| Formula | System | Functional | Remark | Isotropic ¹¹⁵In hyperfine coupling [MHz] | Principal ¹¹⁵In hyperfine value (smallest in size) [MHz] | Principal ¹¹⁵In hyperfine value (middle in size) [MHz] | Principal ¹¹⁵In hyperfine value (largest in size) [MHz] |
|---|---|---|---|---|---|---|---|
| a-InGaZnO₄ cooled at a rate of 270 × 10¹² K/s | In atom (neighbours O at 2.05, 2.16, 2.20, 2.21, 2.28 and 2.30 Å; nearest metal Zn at 2.73 Å; 4.7 Å from the defect) at an O vacancy (charge +1; the missing O was bonded to 1 In, 1 Ga and 2 Zn; nearest metals Ga at 1.7 Å, In at 2.4 Å, Zn at 2.4 Å, Zn at 2.9 Å and Zn at 3.4 Å) | HSE06 on r2SCAN geometries | not checked against measurements; a learned potential made the glass; the structure isn't a minimum in HSE06; this method's Ga and In couplings were 30 to 70% too small in two measured radicals; the isotropic part lacks core polarization; this form is never the stable one in HSE06 | 30.5 | 28.7 | 28.9 | 34.0 |